| Crystal | Space group | Case | Functional | Remark | Result |
|---|---|---|---|---|---|
| ordered Sc₀.₂Al₀.₈N | Cm, No. 8 | neutral Al vacancy (V(Al)) (site 1 of 4), 50-atom cell | AK13 | - | net spin magnetization integrated over the cell 3.009 μ_B; maximum spin magnetic moment on a single atom 0.579 μ_B |
| Pt₂S₁₀Sn₃ | P3̄m1, No. 164 | neutral interstitial Sn (Snᵢ), 45-atom cell | r2SCAN0 | doubtful | net spin magnetization integrated over the cell 0.500 μ_B; maximum spin magnetic moment on a single atom 0.048 μ_B |
| hexagonal BMg₃N₃ | - | substitutional Hf on the Mg site (Hf(Mg)) (3-fold site), 1 in 18 | DFT-PBEsol | doubtful | net spin magnetization integrated over the cell 0.245 μ_B; maximum spin magnetic moment on a single atom 0.018 μ_B |
| AsGaIn₅P₅ | Pmm2, No. 25 | neutral In vacancy (V(In)) (site 3 of 5), 24-atom cell | rMS-RPBEl | - | net spin magnetization integrated over the cell 1.073 μ_B; maximum spin magnetic moment on a single atom 0.124 μ_B |
| HfO₃Pb | P2₁/m, No. 11 | substitutional Sb on the Pb site (Sb(Pb)), 12.5% Sb | MGGAC | doubtful | net spin magnetization integrated over the cell 0.333 μ_B; maximum spin magnetic moment on a single atom 0.018 μ_B |
| RaB2PbO6 | R-3 | neutral B vacancy, 30-atom cell | r2SCAN+rVV10 | - | net spin magnetization integrated over the cell 3 μ_B; maximum spin magnetic moment on a single atom 0.976 μ_B |
| Ca₄IrO₆ | R3̄c, No. 167 | substitutional Mo on the Ir site (Mo(Ir)), 1 in 4 | DFT (LDA) | - | net spin magnetization integrated over the cell 0.998 μ_B; maximum spin magnetic moment on a single atom 0.324 μ_B |
| Cd₅S₃Te₃Zn | Cm, No. 8 | neutral interstitial Cd (Cdᵢ), 36-atom cell | DFT-PBEsol | doubtful | net spin magnetization integrated over the cell 0.213 μ_B; maximum spin magnetic moment on a single atom 0.048 μ_B |
| GaRuU | P31m, No. 157 | neutral Ru vacancy (V(Ru)) (next to 3 Ga and 6 U), 27-atom cell | DFT-r2SCAN | doubtful | net spin magnetization integrated over the cell 12.82 μ_B |
| As₂BaO₈Ti | P3̄, No. 147 | substitutional Cl on the O site (Cl(O)) (4-fold site), 1 in 24 | PBEsol+SOC | - | net spin magnetization integrated over the cell 1 μ_B; maximum spin magnetic moment on a single atom 0.216 μ_B; largest single-atom μ_orb (magnitude) 0.001 μ_B |
| F₆LiSb | R3̄, No. 148 | substitutional Zn on the Li site (Zn(Li)), 1 in 4 | DFT-HSE06 | doubtful | net spin magnetization integrated over the cell 0.000 μ_B; maximum spin magnetic moment on a single atom 0.000 μ_B |
| BiCuHfS₄ | Imma, No. 74 | substitutional Ta on the Hf site (Ta(Hf)), 1 in 4 | DFT-r2SCAN | doubtful | net spin magnetization integrated over the cell 0.111 μ_B; maximum spin magnetic moment on a single atom 0.067 μ_B |
| chalcopyrite-type GeP₂Zn | - | substitutional Rh on the Ge site (Rh(Ge)), 1 in 10 | rVV10 | doubtful: the moment doesn't fit the electron count, so bands are partly filled on this k-mesh | net spin magnetization integrated over the cell 0.543 μ_B; maximum spin magnetic moment on a single atom 0.173 μ_B |
| CsVP2S7 | C2 | Sb substituting for P, 1 in 6 | optB88-vdW | - | net spin magnetization integrated over the cell 4 μ_B; maximum spin magnetic moment on a single atom 1.794 μ_B |
| LiNaTe | P6̄2m, No. 189 | substitutional Bi on the Te site (Bi(Te)) (next to 6 Li and 3 Na), 11.1% Bi | DD-RSH-CAM | - | net spin magnetization integrated over the cell 1 μ_B; maximum spin magnetic moment on a single atom 0.321 μ_B |
| La2Zr2O7 | Fd-3m | As substituting for O (next to 4 La), 1 in 28 | r2SCAN+rVV10 | - | net spin magnetization integrated over the cell 1 μ_B; maximum spin magnetic moment on a single atom 0.484 μ_B |